First-principles data

At the r²SCAN level, B on C's site next to O on C's site in 4H-SiC (space group P63mc) (in its lowest form at each charge) (remark: not checked against measurements) shows a lowest of the three principal elastic dipole components, charge +1, Fermi level pinned to the VBM (positive = lattice dilation) of 4.4 eV, a P2 (principal elastic dipole components ordered P1 ≤ P2 ≤ P3, positive = expansive), q = +1, EF = E_VBM of 5.2 eV and a most positive principal value of the elastic dipole tensor for charge state +1, Fermi level pinned at the VBM (positive for an expansive defect) of 7.3 eV.

According to RPBE on PBEsol geometries, Zr on W's site at the 1/2⟨111⟩ edge dislocation in W (space group Im-3m) (Burgers vector 1/2⟨111⟩, line along ⟨112⟩, glide plane (110), one defect per 7.7 Å of line) (remark: the same calculation in r2SCAN missed its lab check) has a defect–dislocation interaction energy, with attraction counted as positive of 1.20 eV.

According to r²SCAN, a Ga atom (neighbours O at 1.81, 1.83 and 1.83 Å; nearest metal In at 3.02 Å; 2.05 Å from the defect) at an O vacancy (charge +1; the missing O was bonded to 2 In, 1 Ga and 1 Zn; nearest metals Ga at 2.1 Å, In at 2.1 Å, Zn at 2.6 Å, In at 2.6 Å and Zn at 3.5 Å) in amorphous InGaZnO4 with a low mass density of 4.75 g cm⁻³ (remark: not checked against measurements; a learned potential made the glass; this method's Ga and In couplings were 30 to 70% too small in two measured radicals; the isotropic part lacks core polarization; this form is never the stable one in HSE06) has an isotropic component of the ⁶⁹Ga hyperfine coupling tensor of 605 MHz, a ⁶⁹Ga principal HFCC (smallest in magnitude) of 576 MHz, an intermediate-magnitude principal value of the ⁶⁹Ga hyperfine tensor of 577 MHz and a largest-magnitude ⁶⁹Ga A-tensor principal component of 661 MHz.

According to HSE06 on r2SCAN geometries, a Zn atom (bonded to 4 O at 1.85 to 2.25 Å) in amorphous phase of In-Ga-Zn-O with 1:1:4 cation stoichiometry (undefected host, quenched structure no. 2) (remark: such values missed their lab check; a learned potential made the glass) has a zinc-67 quadrupolar coupling C_Q of 35.0 MHz.

At the scalar-relativistic r2SCAN level, the gallium–thallium neutral-atom pair in isolation (lowest state found, φ defined by V(r) = (Z_1Z_2e²/4πε_0r)φ(r)) (remark: not checked against measurements; lacks spin-orbit coupling, which matters here) shows a screening function χ at an internuclear separation of 1.8 Å of 0.000241, a screening function χ at an internuclear separation of 2 Å of 5.89e-05, a screening function χ at an internuclear separation of 2.2 Å of -3.25e-05 and a screening function χ at an internuclear separation of 2.4 Å of -7.53e-05.

At the HSE level, ZrO2 with the monoclinic P21/c structure and dual cation substitution by Sr (6.25%) and Mo (6.25%) (cell and ions relaxed to zero stress, single Zr28Sr2Mo2O64 SQS cell) shows a mean static k value at fixed strain of 22.6, a lowest principal clamped static permittivity ε^S of 17.9, an intermediate principal static dielectric constant at constant strain of 23.9 and a largest principal low-frequency dielectric constant, clamped (fixed strain) of 26.0.

According to RPBE//rev-vdW-DF2, the loss of one Cl atom from adsorbed Ti(NH2)Cl2 to the N/Ti-terminated TiN(100) surface, leaving Ti(NH2)Cl* and Cl* has an intrinsic activation energy of the surface step, from the adsorbed reactant of 0.86 eV.

At the rev-vdW-DF2 level, AlCl adsorbed on the Al/Sc termination of Al3Sc(111) shows a ZPE change on adsorption of 0.04 eV, a net charge of the adsorbed species by Bader analysis of -0.18 e, a work function change upon adsorption at one adsorbate per 1.16 nm² of 0.50 eV and a largest harmonic frequency of the adsorbed species of 514 1/cm.

At the r2SCAN+rVV10//rev-vdW-DF2 level, Mo(321) with adsorbed CH3CCHC(CH2)O (remark: the same calculation in rev-vdW-DF2 missed its lab check) shows a formation energy relative to CH4(g), H2O(g) and H2(g) of 2.92 eV.

According to PBEsol on r2SCAN+rVV10 geometries, an unsupported 8-cation-layer slab model of the (0001) surface of α-Al2O3 (corundum, R-3c) (planes indexed using lattice constants 4.8, 4.8, 13.0 Å, after adsorption of 2 H2O on each face of the 20 Å² cell) (remark: not checked against measurements) has an energy with respect to the bulk α phase (corundum, R-3c) and gas-phase H2O at 0 K of -53.9 meV per cation.

At the rev-vdW-DF2 level, WCl2 (space group Cmce) (remark: not checked against measurements) shows a Gibbs energy of formation, harmonic approximation, 200 °C, Cl2 pressure 1 bar, from solid W of -0.580 eV/atom, a Gibbs energy of formation, harmonic approximation, 300 °C, Cl2 pressure 1 bar, from solid W of -0.526 eV/atom and a Gibbs energy of formation, harmonic approximation, 400 °C, Cl2 pressure 1 bar, from solid W of -0.473 eV/atom.

At the r2SCAN with half a core hole level, an O atom (neighbours In at 2.12 Å (which has 4 O), In at 2.14 Å (5 O), In at 2.17 Å (6 O)) in amorphous In2O3 (defect-free, quenched sample 3, 1 eV broadening, energy scale calibrated to ZnO's measured peak) (remark: not checked against measurements; a learned potential made the glass) shows a X-ray absorption cross-section σ at O K-edge peak 1 of 4 of 0.92 Mb, a peak absorption cross section at the oxygen K edge (2nd peak out of 4) of 0.96 Mb, an O K-edge XANES intensity at the top of peak 3 of 4 (as a cross section) of 0.89 Mb and an O K-edge absorption cross section at the 4th of 4 peaks of 0.38 Mb.

According to ωB97M-V/C-PCM//B3LYP-D4, the aqueous oxidation of the Si-Si bond of SiH2-Si on an edge of a ten-atom cage cut from silicon and capped with H, as on a (100) face (a cluster model of silicon) by H2O2 (3 further explicit waters, etchant at 1 mol/L, multistep oxidation) (remark: this method missed its lab check) has a Gibbs free energy of the reactant complex relative to the separated reactants at 25 °C of 37.3 kJ mol⁻¹, a ΔG of the pre-cleavage intermediate measured from the separated reactants at 25 °C of 118.8 kJ mol⁻¹, a TS2 free energy at 25 °C referenced to infinitely separated reactants (Si-O bond making, Si-Si and O-O bond breaking) of 142.0 kJ mol⁻¹ and a ΔGPC relative to isolated reactants (T = 25 °C) of -437.8 kJ mol⁻¹.

According to HSE06 on r2SCAN+rVV10 geometries, zinc blende GaN with Lu on 41.7% of the cation sites (stress-free, one quasi-random Ga28Lu20N48 cell) (remark: not checked against measurements) has an energy relative to the wurtzite phase of 80.3 meV per formula unit.

According to harmonic transition-state theory on optB88-vdW//rev-vdW-DF2, the reaction Ru(tmm)(CO)3* → Ru(CH2C(CH)CH2)(CO)3* + H* on Ru(0001) precovered with 7.5 H per nm² (1.59 nm² cell, tmm: trimethylenemethane) (remark: the same calculation in rev-vdW-DF2 missed its lab check on clean surfaces' barriers; may be too fast, as any rise to the separated fragments isn't counted) has a log10(reaction probability per collision from the gas) at 300 °C, site blocking by the layer ignored of 0.0.

According to HSE, a Hg substitutional on Si (HgSi) in alpha-quartz SiO2 (lowest formation energy configuration for each q) (remark: not checked against measurements) has a formation enthalpy change ΔHf of the defect (q = -2, EF = E_VBM) at -1.5% hydrostatic volumetric strain of 77 meV, a formation enthalpy change ΔHf of the defect (q = -2, EF = E_VBM) at +1.5% hydrostatic volumetric strain of -81 meV, a formation enthalpy change of the defect in charge state -2 with -2% equibiaxial strain in the (001) plane, Fermi energy at the valence-band edge of 206 meV, a formation energy at -1% strain under [100] uniaxial stress relative to the unstrained crystal, charge state -2, energetically most favourable orientation, Fermi level at the valence band maximum of 8 meV and a formation energy at +1% strain under [100] uniaxial stress relative to the unstrained crystal, charge state -2, energetically most favourable orientation, Fermi level at the valence band maximum of -111 meV.

According to transition-state theory on ωB97M-V//r2SCAN+rVV10 with a CCSD(T) cluster correction, the reaction O-H* + O-SiH2Cl* → (O)2SiH2* + HCl (later ligand exchange; following O-H* + SiH2Cl2 → O-SiH2Cl* + HCl; the grafted Si is bonded to one O of the surface) on Si(100)-(2×1), OH + H on every dimer, non-alternating (all OH on the same side of the dimer row) (lateral cell area of 1.18 nm²) (remark: r2SCAN+rVV10 missed its lab check on barriers) has a base-10 logarithm of the barrier-crossing rate constant in s⁻¹ at 100 °C of -3.9, a base-10 logarithm of the barrier-crossing rate constant in s⁻¹ at 200 °C of -0.7, a base-10 logarithm of the barrier-crossing rate constant in s⁻¹ at 300 °C of 1.4 and a base-10 logarithm of the barrier-crossing rate constant in s⁻¹ at 400 °C of 2.8.

At the LAK on r2SCAN geometries level, an O atom (bonded to 4 In; 3.74 Å from the defect) at an O vacancy holding one H (charge +1; as H on metal; the missing O was bonded to 1 In and 2 Ga; nearest metals Ga at 1.7 Å, In at 2.2 Å, Ga at 2.4 Å, Ga at 2.7 Å and Ga at 3.5 Å) in amorphous In-Ga oxide (In:Ga = 3:1) (remark: such values missed their lab check; a learned potential made the glass) shows a ¹⁷O QCC (C_Q) of 3.55 MHz.

At the scalar-relativistic PBE0 level, the xenon–lead neutral-atom pair in isolation (lowest-energy state found, with respect to the isolated atoms) (remark: not checked against measurements; lacks spin-orbit coupling, which matters here) shows a two-body interaction energy at 3.25 Å separation of -0.074 eV.

At the r2SCAN+rVV10 level, monoclinic (P21/c) Hf0.5Zr0.5O2 (clamped to the polar phase's (011) plane at +1% biaxial strain, in its own lowest orientation, one quasi-random Hf16Zr16O64 cell) shows a volume/cation of 34.47 Å3 and an average in-plane normal stress, (σ1 + σ2)/2, tension positive of -0.3 GPa.

According to harmonic transition-state theory on optB88-vdW//rev-vdW-DF2, OCHC(O)O(ads) → CHC(O)O(ads) + O(ads) on the Cu(111) surface (remark: the same calculation in rev-vdW-DF2 missed its lab check on barriers) has a log10 of the rate constant of the forward reaction in s⁻¹ at 200 °C of -7.2, a log10 of the rate constant of the forward reaction in s⁻¹ at 300 °C of -3.9, a log10 of the rate constant of the forward reaction in s⁻¹ at 400 °C of -1.6 and a base-10 logarithm of the per-site reverse rate constant in s⁻¹ at 300 °C and unit coverages of 5.8.

According to binary-encounter-Bethe (BEB) theory on Hartree-Fock orbitals with an ωB97M-V threshold, gaseous Co(MeCp)H (name: hydrido(methylcyclopentadienyl)cobalt) (remark: not checked against measurements; its ionization threshold is unsure; Hartree-Fock's electronic state may differ from DFT's) has a 10 eV total electron ionisation (EI) cross-section of 0.441 Å², a 12 eV total electron ionisation (EI) cross-section of 1.37 Å², a 15 eV total electron ionisation (EI) cross-section of 2.83 Å², a 20 eV total electron ionisation (EI) cross-section of 6.04 Å², a 30 eV total electron ionisation (EI) cross-section of 10.9 Å² and a 50 eV total electron ionisation (EI) cross-section of 15.1 Å².

According to rev-vdW-DF2, the loss of one Cl atom from adsorbed AlHCl to the Al/Rh-terminated RhAl(110) surface, leaving AlH* and Cl* (remark: this method missed its lab check; a bond is so stretched that an adsorbate may be little more than its pieces) has an intrinsic activation energy of the surface step, from the adsorbed reactant of 0.81 eV.

At the r2SCAN+rVV10 level, a free-standing (011) film of 10 cation layers cut from monoclinic (P21/c) ZrO2 (bare) (remark: not checked against measurements) shows a cation Bader charge averaged over cation layer 1 on both sides (layer 1 = outermost) of 2.60 e, a cation Bader charge averaged over cation layer 2 on both sides (layer 1 = outermost) of 2.66 e, a cation Bader charge averaged over cation layer 3 on both sides (layer 1 = outermost) of 2.67 e, a cation Bader charge averaged over cation layer 4 on both sides (layer 1 = outermost) of 2.67 e and a cation Bader charge averaged over cation layer 5 on both sides (layer 1 = outermost) of 2.67 e.